CCSD(T)//ωB97X-D3(BJ) predicts that the gas-phase ligand exchange CuCl + GeH4 → CuH + GeH3Cl (remark: not checked against measurements) has a ΔH_rxn at 298 K of 56.0 kJ mol⁻¹. ωB97M-V//ωB97X-D3(BJ) gives the reaction of SiBr₃OCH₃ with CH₃OH to form SiBr₂(OCH₃)₂ and HBr in the gas phase a ΔH_rxn at 298 K of -36.4 kJ mol⁻¹, a reaction Gibbs energy Δ_rG at 100 °C and 1 bar of -26.7 kJ mol⁻¹, a reaction Gibbs energy Δ_rG at 200 °C and 1 bar of -23.9 kJ mol⁻¹, a reaction Gibbs energy Δ_rG at 300 °C and 1 bar of -21.1 kJ mol⁻¹ and a reaction Gibbs energy Δ_rG at 400 °C and 1 bar of -18.4 kJ mol⁻¹. PBE0-D3(BJ)//ωB97X-D3(BJ) predicts that the vapor-phase ligand metathesis of InF₃ with TiCl₄ giving InClF₂ and TiCl₃F (remark: not checked against measurements) has a ΔH_rxn at 298 K of -84.8 kJ mol⁻¹. ωB97M-V//ωB97X-D3(BJ) gives the gas-phase reaction between Sc(N(CH₃)₂)3 and Si₂H₆ that forms ScH(N(CH₃)₂)2 and CH₃N(CH₃)SiH₂SiH₃ (remark: not checked against measurements) a ΔH_rxn at 298 K of 54.2 kJ mol⁻¹, a reaction Gibbs energy Δ_rG at 100 °C and 1 bar of 44.3 kJ mol⁻¹, a reaction Gibbs energy Δ_rG at 200 °C and 1 bar of 41.4 kJ mol⁻¹, a reaction Gibbs energy Δ_rG at 300 °C and 1 bar of 38.3 kJ mol⁻¹ and a reaction Gibbs energy Δ_rG at 400 °C and 1 bar of 35.2 kJ mol⁻¹. PBE0-D3(BJ)//ωB97X-D3(BJ) gives the protonolysis reaction SnCl₄ + CH₃CH(CH₃)OH → Sn(CH₃CH(CH₃)O)Cl₃ + HCl in the gas phase a ΔH_rxn at 298 K of 49.2 kJ mol⁻¹. PBE0-D3(BJ)//ωB97X-D3(BJ) gives the vapor-phase ligand metathesis of Sc(CH₃)₂Br with Al(CH₃)₃ giving Sc(CH₃)₃ and Al(CH₃)₂Br (remark: not checked against measurements) a ΔH_rxn at 298 K of 69.4 kJ mol⁻¹. ωB97M-V//ωB97X-D3(BJ) gives the gas-phase protolysis TiH3I + H2 → TiH4 + HI (remark: this method missed its lab check on transition metals' reaction enthalpies) a ΔH_rxn at 298 K of 175.0 kJ mol⁻¹, a reaction Gibbs energy Δ_rG at 100 °C and 1 bar of 172.2 kJ mol⁻¹, a reaction Gibbs energy Δ_rG at 200 °C and 1 bar of 171.8 kJ mol⁻¹, a reaction Gibbs energy Δ_rG at 300 °C and 1 bar of 171.6 kJ mol⁻¹ and a reaction Gibbs energy Δ_rG at 400 °C and 1 bar of 171.4 kJ mol⁻¹. ωB97M-V//ωB97X-D3(BJ) gives the vapor-phase ligand metathesis of VCl₄ with SiH(CH₃)₃ giving VHCl₃ and SiCl(CH₃)₃ (remark: not checked against measurements) a ΔH_rxn at 298 K of 4.5 kJ mol⁻¹, a reaction Gibbs energy Δ_rG at 100 °C and 1 bar of -5.8 kJ mol⁻¹, a reaction Gibbs energy Δ_rG at 200 °C and 1 bar of -8.7 kJ mol⁻¹, a reaction Gibbs energy Δ_rG at 300 °C and 1 bar of -11.6 kJ mol⁻¹ and a reaction Gibbs energy Δ_rG at 400 °C and 1 bar of -14.6 kJ mol⁻¹. PBE0-D3(BJ)//ωB97X-D3(BJ) predicts that the gas-phase ligand exchange MoO2(acac)2 + Al(CH3)2Cl → MoO2(acac)Cl + Al(acac)(CH3)2 (acac: acetylacetonate) (remark: not checked against measurements) has a ΔH_rxn at 298 K of -83.7 kJ mol⁻¹. ωB97M-V//ωB97X-D3(BJ) gives the gas-phase oxidative addition Rh(MeC(NMe)2)(CO)₂ + Cl₂ → Rh(MeC(NMe)2)Cl₂(CO)₂ (Me-amd: N,N'-dimethylacetamidinate) (remark: this method missed its lab check on transition metals' reaction enthalpies; a species has a lower, rearranged form; the path may end in a higher isomer of the product) a ΔH_rxn at 298 K of -213.0 kJ mol⁻¹, a reaction Gibbs energy Δ_rG at 100 °C and 1 bar of -153.4 kJ mol⁻¹, a reaction Gibbs energy Δ_rG at 200 °C and 1 bar of -137.3 kJ mol⁻¹, a reaction Gibbs energy Δ_rG at 300 °C and 1 bar of -121.4 kJ mol⁻¹ and a reaction Gibbs energy Δ_rG at 400 °C and 1 bar of -105.5 kJ mol⁻¹. ωB97M-V//ωB97X-D3(BJ) gives the gas-phase protolysis Cu(acac)2 + CH3CH(CH3)OH → Cu(CH3CH(CH3)O)(acac) + Hacac (Hacac: acetylacetone (enol), acac: acetylacetonate) (remark: this method missed its lab check on transition metals' reaction enthalpies) a ΔH_rxn at 298 K of 98.2 kJ mol⁻¹, a reaction Gibbs energy Δ_rG at 100 °C and 1 bar of 89.9 kJ mol⁻¹, a reaction Gibbs energy Δ_rG at 200 °C and 1 bar of 88.1 kJ mol⁻¹, a reaction Gibbs energy Δ_rG at 300 °C and 1 bar of 86.5 kJ mol⁻¹ and a reaction Gibbs energy Δ_rG at 400 °C and 1 bar of 84.9 kJ mol⁻¹. ωB97M-V//ωB97X-D3(BJ) predicts that the homogeneous gas reaction in which RhH(CO)₃ oxidatively adds CH₃OH to afford RhH₂(CH₃O)(CO)₃ (remark: this method missed its lab check on transition metals' reaction enthalpies) has a ΔH_rxn at 298 K of 71.7 kJ mol⁻¹, a reaction Gibbs energy Δ_rG at 100 °C and 1 bar of 135.0 kJ mol⁻¹, a reaction Gibbs energy Δ_rG at 200 °C and 1 bar of 152.4 kJ mol⁻¹, a reaction Gibbs energy Δ_rG at 300 °C and 1 bar of 169.8 kJ mol⁻¹ and a reaction Gibbs energy Δ_rG at 400 °C and 1 bar of 187.0 kJ mol⁻¹.